{"formula": "MgV2O6 (magnesium metavanadate)", "sg": "#12", "xc": "DFT-r2SCAN", "remark": "doubtful: this method may have relaxed the cell to another structure than the given one", "ρ [g/cc]": 3.165, "angle between the a and c axes of the conventional cell [deg]": 98.13}
{"formula": "LiAg4", "sg": "#71", "xc": "DFT-r2SCAN", "ρ [g/cc]": 8.667, "mean nearest-neighbour (NN) spacing [Å]": 2.819, "a-axis length [Å]": 2.887, "cell parameter along the b axis [Å]": 4.066, "lattice parameter c [Å]": 14.31, "mean distance d_avg of the 12 nearest atoms from the Li site [Å]": 2.859}
{"formula": "CaEuMg4Cu4", "sg": "P-1", "xc": "DFT-PBEsol", "ρ [g/cc]": 4.315, "mean nearest-neighbour (NN) spacing [Å]": 2.650, "a-axis length [Å]": 5.539, "cell parameter along the b axis [Å]": 6.570, "lattice parameter c [Å]": 6.572, "mean distance d_avg of the 6 nearest atoms from the Eu site [Å]": 3.028}
{"formula": "Cr2TaNbC4", "sg": "#160", "case": "R3m order with 20% unlike pairs", "xc": "DFT-r2SCAN", "ρ [g/cc]": 8.714, "mean nearest-neighbour (NN) spacing [Å]": 2.147}
{"formula": "Sc2MnIr3", "sg": "#164", "xc": "DFT-r2SCAN", "ρ [g/cc]": 12.63, "mean nearest-neighbour (NN) spacing [Å]": 2.701, "a-axis length [Å]": 4.478, "lattice parameter c [Å]": 5.462, "average distance from the Ir site to its first coordination shell [Å]": 2.880}
{"formula": "TaV3O8", "sg": "#148", "xc": "DFT-r2SCAN", "ρ [g/cc]": 6.712, "mean nearest-neighbour (NN) spacing [Å]": 1.968, "a-axis length [Å]": 6.869, "lattice parameter c [Å]": 8.386, "mean distance d_avg of the 6 nearest atoms from the V site [Å]": 1.975}
{"formula": "CaPdAg", "sg": "#74", "xc": "DFT-PBEsol", "ρ [g/cc]": 7.194, "mean nearest-neighbour (NN) spacing [Å]": 2.887, "a-axis length [Å]": 5.433, "cell parameter along the b axis [Å]": 5.584, "lattice parameter c [Å]": 7.741, "mean distance d_avg of the 6 nearest atoms from the Ag site [Å]": 2.736}
{"formula": "NaCdAsO4", "sg": "#82", "xc": "DFT-PBEsol", "ρ [g/cc]": 3.919, "mean nearest-neighbour (NN) spacing [Å]": 1.867, "a-axis length [Å]": 4.971, "lattice parameter c [Å]": 9.409, "mean distance d_avg of the 4 nearest atoms from the Cd site [Å]": 2.168}
{"formula": "Ga6IrTeSe", "sg": "P-62c", "xc": "DFT-r2SCAN", "ρ [g/cc]": 7.459, "mean nearest-neighbour (NN) spacing [Å]": 2.642, "a-axis length [Å]": 7.012, "lattice parameter c [Å]": 8.544, "average distance from the Ga site to its first coordination shell [Å]": 3.061}
{"formula": "ZnVO3", "sg": "#148", "xc": "DFT-r2SCAN", "ρ [g/cc]": 5.420, "mean nearest-neighbour (NN) spacing [Å]": 1.888, "a-axis length [Å]": 5.031, "lattice parameter c [Å]": 27.56, "average distance from the V site to its first coordination shell [Å]": 1.912}
{"formula": "InBiSi2O7", "sg": "#5", "xc": "DFT-r2SCAN", "ρ [g/cc]": 5.815, "mean nearest-neighbour (NN) spacing [Å]": 1.732, "a-axis length [Å]": 6.902, "cell parameter along the b axis [Å]": 8.825, "lattice parameter c [Å]": 4.686, "angle between the a and c axes of the conventional cell [deg]": 100.2}
{"formula": "Ag3Pd5", "sg": "#12", "case": "C2/m order with 46% unlike pairs", "xc": "DFT-r2SCAN", "ρ [g/cc]": 11.30, "mean nearest-neighbour (NN) spacing [Å]": 2.783, "a-axis length [Å]": 19.05, "cell parameter along the b axis [Å]": 2.792, "lattice parameter c [Å]": 4.883, "angle between the a and c axes of the conventional cell [deg]": 104.4}
{"formula": "CsNa2AsSe4", "sg": "#121", "xc": "DFT-PBEsol", "ρ [g/cc]": 3.774, "mean nearest-neighbour (NN) spacing [Å]": 2.639, "a-axis length [Å]": 7.535, "lattice parameter c [Å]": 8.831, "mean distance d_avg of the 4 nearest atoms from the As site [Å]": 2.334}
{"formula": "Mn2Hf2CSi2", "sg": "#139", "xc": "DFT-PBEsol", "ρ [g/cc]": 9.530, "mean nearest-neighbour (NN) spacing [Å]": 2.163, "a-axis length [Å]": 3.748, "lattice parameter c [Å]": 13.28, "average distance from the Hf site to its first coordination shell [Å]": 2.290}
{"formula": "Al7P3As3Sb", "sg": "#44", "xc": "DFT-r2SCAN", "ρ [g/cc]": 3.290, "mean nearest-neighbour (NN) spacing [Å]": 2.430, "a-axis length [Å]": 4.003, "cell parameter along the b axis [Å]": 4.004, "lattice parameter c [Å]": 39.56, "mean distance d_avg of the 4 nearest atoms from the Al site [Å]": 2.452}
{"formula": "Mn2TaS4", "sg": "#12", "xc": "DFT-PBEsol", "ρ [g/cc]": 6.490, "mean nearest-neighbour (NN) spacing [Å]": 2.325, "a-axis length [Å]": 12.62, "cell parameter along the b axis [Å]": 3.212, "lattice parameter c [Å]": 5.921, "angle between the a and c axes of the conventional cell [deg]": 116.7}
{"formula": "ZnCd2HgS4", "sg": "#121", "xc": "DFT-HSE06", "ρ [g/cc]": 5.330, "mean nearest-neighbour (NN) spacing [Å]": 2.432, "a-axis length [Å]": 5.781, "lattice parameter c [Å]": 11.54, "mean distance d_avg of the 4 nearest atoms from the Zn site [Å]": 2.360}
{"formula": "Ag2HfSe3", "sg": "#12", "xc": "DFT-HSE06", "ρ [g/cc]": 7.233, "mean nearest-neighbour (NN) spacing [Å]": 2.582, "a-axis length [Å]": 20.02, "cell parameter along the b axis [Å]": 3.938, "lattice parameter c [Å]": 7.351, "angle between the a and c axes of the conventional cell [deg]": 90.69}
{"formula": "SrIn", "sg": "#166", "case": "started as CuPt type", "xc": "DFT-r2SCAN", "ρ [g/cc]": 4.588, "mean nearest-neighbour (NN) spacing [Å]": 3.495, "a-axis length [Å]": 4.026, "lattice parameter c [Å]": 15.66, "closest interatomic contact involving indium [Å]": 3.495}
{"formula": "VMo2PtS8", "sg": "#10", "xc": "r²SCAN+rVV10", "ρ [g/cc]": 5.272, "mean nearest-neighbour (NN) spacing [Å]": 2.400, "a-axis length [Å]": 5.766, "cell parameter along the b axis [Å]": 3.329, "lattice parameter c [Å]": 11.40, "angle between the a and c axes of the conventional cell [deg]": 90.29}
{"formula": "YGaH4F2", "sg": "#139", "xc": "DFT-PBEsol", "ρ [g/cc]": 2.758, "mean nearest-neighbour (NN) spacing [Å]": 1.827, "a-axis length [Å]": 5.391, "lattice parameter c [Å]": 8.314, "mean distance d_avg of the 6 nearest atoms from the Y site [Å]": 2.120}
{"formula": "Zr2ZnO", "sg": "Cmcm", "xc": "DFT-r2SCAN", "ρ [g/cc]": 7.109, "mean nearest-neighbour (NN) spacing [Å]": 2.323, "a-axis length [Å]": 3.240, "cell parameter along the b axis [Å]": 17.50, "lattice parameter c [Å]": 4.347, "average distance from the Zr site to its first coordination shell [Å]": 2.293}
{"formula": "TaMoNiGa5", "sg": "Pmm2", "xc": "DFT-r2SCAN", "ρ [g/cc]": 9.664, "mean nearest-neighbour (NN) spacing [Å]": 2.596, "a-axis length [Å]": 3.632, "cell parameter along the b axis [Å]": 3.691, "lattice parameter c [Å]": 8.772, "mean distance d_avg of the 12 nearest atoms from the Ta site [Å]": 2.799}
{"formula": "MgCd2S2Se", "sg": "#107", "xc": "DFT-r2SCAN", "ρ [g/cc]": 5.289, "mean nearest-neighbour (NN) spacing [Å]": 2.657, "a-axis length [Å]": 3.873, "lattice parameter c [Å]": 16.41, "mean distance d_avg of the 6 nearest atoms from the Cd site [Å]": 2.748}